Calculated properties

PBE+D3(BJ) gives B2NP (space group Cmm2) a mean electron mass of 0.42 m_e.
GFN1-xTB (tight binding) predicts that WMoS4 (space group R3m) (+1.5% uniaxial strain along [1-100]) (remark: doubtful: it relaxed to a cell whose proportions differ from the given one's by over 8%) has a mean electron mass of 0.83 m_e.
PBE predicts that ordered Hf0.25Zr0.75O2 (space group P-4m2) has a mean electron mass of 0.90 m_e.
PBE+D4 predicts that Mg5Hg2SeTe6 (space group Imm2) has a mean electron mass of 0.13 m_e.
AM05 gives ordered InP0.75As0.25 (space group Cm) a mean electron mass of 0.03 m_e.
PBEsol predicts that BaSrHf2O6 (space group Pmm2) (+2% biaxial strain in the (100) plane) has a mean electron mass of 0.52 m_e.
PBEsol gives ordered Si0.5Ge0.5 (space group Cm) (uniaxial ε_[010] = +2.4%, ε⊥ = 0) a mean electron mass of 0.29 m_e.
PBEsol gives AgAu3O2 (space group R-3m) (biaxially strained by -1.5% in the (0001) plane) a mean electron mass of 0.76 m_e.